Formula	System	Method	Remark	Molecular E_ads, negative for exothermic adsorption [eV]
amorphous SiO2 with 4.1×10¹⁴ OH/cm²	1,2,4-triazole adsorbed, 1.45 nm² cell	HSE06-D3(BJ)//r2SCAN+rVV10	not checked against measurements; one patch of a glass that a learned potential made; the slab has a lower form	-1.24
amorphous Si3N4 with surface densities of 4.3 NH2 and 4.3 NH per nm²	Mo(CO)6 adsorbed on a full inhibitor layer of butyltrihydroxysilane (bound by Si(nBu)(OH)3 + NH2* → SiC4H11O3* + NH3; 3.4 per nm²), 1.16 nm² cell	optB88-vdW//r2SCAN+rVV10	not checked against measurements; one patch of a glass that a learned potential made; the slab has a lower form	-0.69
bare Ru(0001) slab	methoxo(methyl)bis(methylcyclopentadienyl)hafnium adsorbed on a full inhibitor layer of trimethoxy(propyl)silane (bound by Si(nPr)(OMe)3 → SiC6H15O3* + ½ H2; 1.9 per nm²), 1.57 nm² cell	rev-vdW-DF2//r2SCAN+rVV10	not checked against measurements	-0.67
bare W(110) slab	MoO2Cl2 adsorbed on a full inhibitor layer of 3-hexyne (bound by hexyne → C6H9* + ½ H2; 3.4 per nm²), 1.48 nm² cell	rev-vdW-DF2//r2SCAN+rVV10	not checked against measurements	-0.51